{"compound": "wurtzite zinc oxide", "space_group": "P63mc", "system": "vacancy-vacancy pair (V_Zn–V_O), charge +1, spin 1/2, about C1 symmetry, nucleus: O with 4 Zn at 1.96 to 1.98 Å, 3.02 Å from the atom with the most spin", "method": "HSE06", "a_iso(¹⁷O) [MHz]": -3.79, "anisotropic ¹⁷O hyperfine coupling constant b (A∥ = a + 2b) [MHz]": -5.31, "¹⁷O NQCC [MHz]": -0.50, "EFG asymmetry parameter η": 0.47, "net unpaired spin inside the atomic Voronoi polyhedron [electrons]": 0.028, "s contribution to the site's PAW-sphere spin magnetisation [electrons]": 0.001}
{"compound": "5-layer stack of WSe2 in AbA BcB AbA BaB CbC stacking", "system": "stacking listed bottom to top, anions in uppercase", "method": "rev-vdW-DF2 with spin-orbit coupling", "remark": "not checked against measurements", "VBM at Γ relative to the vacuum level above [eV]": -4.965, "layer 1 character of the valence-band maximum (bottom layer = 1) [%]": 9, "layer 2 character of the valence-band maximum (bottom layer = 1) [%]": 39, "layer 3 character of the valence-band maximum (bottom layer = 1) [%]": 35, "layer 4 character of the valence-band maximum (bottom layer = 1) [%]": 15, "layer 5 character of the valence-band maximum (bottom layer = 1) [%]": 2}
{"compound": "low-density amorphous InGaZnO4 (4.75 g/cm³)", "system": "O atom (bonded to 2 In, 1 Ga and 1 Zn at 1.87 to 2.30 Å), melt-quench model no. 2, without defects", "method": "r2SCAN", "remark": "such values missed their lab check; a learned potential made the glass", "¹⁷O quadrupolar coupling constant C_Q [MHz]": -2.33, "EFG asymmetry parameter η": 0.82}
{"compound": "substitutional Rh at the Sc site 4.9 Å below the Al/Sc-terminated Al3Sc(111) surface", "method": "rev-vdW-DF2", "remark": "this method missed its lab check on pure metals", "energy to replace one scandium atom with rhodium using the elemental solids as reservoirs [eV]": 1.03}
{"compound": "wurtzite ZnO doped with 50% Mg on the cation sites", "system": "(0001)-oriented film at -2% biaxial strain, single Zn24Mg24O48 special quasirandom structure, monodomain", "method": "r2SCAN", "remark": "not checked against measurements", "elastic stiffness C11 [GPa]": 214, "elastic stiffness C12 [GPa]": 125, "elastic stiffness C13 [GPa]": 106, "elastic stiffness C33 [GPa]": 230, "elastic stiffness C44 [GPa]": 40}
{"compound": "substrate-free HfO2 film with a thickness of 8 cation layers, cut parallel to the (011) plane of the polar Pca21 crystal", "system": "1 N on O sites at the positive face and as many added H⁺ at the negative face per 37 Å² cell, polar c axis", "method": "LDA on r2SCAN+rVV10 geometries", "remark": "not checked against measurements; sensitive to the arrangement of H", "vacuum level on the side the polarization points toward minus that on the opposite side [eV]": 0.27}
{"compound": "F⁻ production by DEA to gas-phase HfH2F2 with HfH2F as the neutral fragment", "method": "ωB97M-V//ωB97X-D3(BJ)", "remark": "not checked against measurements; a structure keeps a stray imaginary mode", "thermodynamic energy threshold E_thr at 0 K [eV]": 3.92}
{"compound": "hcp Ru(10-10) surface with a single Ti adatom per surface supercell", "system": "termination with d₁₂ = 0.78 Å as cut, surface area per cell 92 Å²", "method": "PBEsol + Boltzmann transport", "remark": "the same calculation in r2SCAN missed its lab check", "diffuse scattering fraction 1 - p (0 for specular scattering)": 0.695, "direction-averaged (ρ − ρ_bulk)·d per surface of a thick film [μΩ cm nm]": 4.71, "thickness-normalised excess resistivity Δρ·d for one surface of a thick film, current in the [1-210] direction [μΩ cm nm]": 5.99, "thickness-normalised excess resistivity Δρ·d for one surface of a thick film, current in the [0001] direction [μΩ cm nm]": 3.43, "diffuse surface scattering cross section per defect [Å²]": 23.1, "surface-defect resistivity increase times thickness, referred to the clean surface, per 1 nm⁻² of defects [μΩ cm nm]": 1.57}
{"compound": "wurtzite GaN doped with 25% Sc on the cation sites", "system": "(0001) film, εxx = εyy = +3%, single SQS cell (Ga36Sc12N48)", "method": "r2SCAN+rVV10", "density (ρ) [g/cc]": 5.204, "effective polar-mode frequency perpendicular to the c-axis [cm-1]": 506, "effective polar phonon frequency along the c axis [cm-1]": 431}
{"compound": "V2B3", "space_group": "Cmcm", "method": "RPBE", "remark": "not checked against measurements", "(ħω_p,a)² [eV²]": 19.1, "(ħω_p,b)² [eV²]": 15.0, "ħ²ω_p² (Drude, E ∥ c) [eV²]": 24.3}
{"compound": "nonpolar o-phase (Pbcn) ZrO2 (110) film with 3 layers of metal ions and vacuum on both sides", "system": "bare slab, Miller indices for a 5.0 × 5.6 × 5.2 Å cell", "method": "HSE06 on r2SCAN+rVV10 geometries", "remark": "not checked against measurements; the Pbcn crystal isn't quite a minimum; it may have no barrier to the lower form; only metastable; the k-mesh can miss a band edge", "Eea relative to the bulk conduction-band edge (mean of both sides) [eV]": 1.11}
{"compound": "single Zn atom on unsupported 1H-phase MoSe2 monolayer with a pore left by removing one Mo and its full shell of six Se", "method": "rev-vdW-DF2 on r2SCAN+rVV10 geometries", "remark": "the same calculation in r2SCAN+rVV10 missed its lab check; the empty opening is metastable", "binding energy at the most stable site, relative to the free atom (positive = bound) [eV]": 2.89, "energy of the most strongly bound site measured from the adatom state on the pristine sheet [eV]": -2.74}